Simulation summary

At the r2SCAN level, CdZn3Be4Se8 in P-42m, no. 111 shows a magnetic moment of 0.00 μB/atom. At the r²SCAN+rVV10 level, Mg4AsTe2I in I-42m, no. 121 shows a magnetic moment of 0.00 μB/atom. According to r2SCAN, BaAc2Al2TiO9 in P3m1, no. 156 has a magnetic moment of 0.00 μB/atom. At the r2SCAN level, IrSiAs in Pmn21 shows a magnetic moment of 0.00 μB/atom. At the r2SCAN level, Ca3Bi2Sc3S4 in P-3m1, no. 164 shows a magnetic moment of 0.00 μB/atom. At the r²SCAN+rVV10 level, Tl3BiI6 in P2_1/c, no. 14 shows a magnetic moment of 0.00 μB/atom. At the r2SCAN level, BaThRe4Si4C2 in P4/mmm, no. 123 shows a magnetic moment of 0.00 μB/atom. According to r²SCAN+D4, Lu2Te3 in R-3m has a magnetic moment of 0.00 μB/atom. According to r²SCAN+D4, germanium diiodide (GeI2) in P-3m1, no. 164 has a magnetic moment of 0.00 μB/atom. At the r2SCAN level, ThCo3 in P21/m shows a magnetic moment of 0.00 μB/atom. At the r2SCAN level, Ti10C9Bi in P3m1, no. 156 shows a magnetic moment of 0.00 μB/atom. At the r2SCAN level, MgSc4N3F in P3m1, no. 156 (remark: the magnetic order is undecided) shows a magnetic moment of 0.11 μB/atom.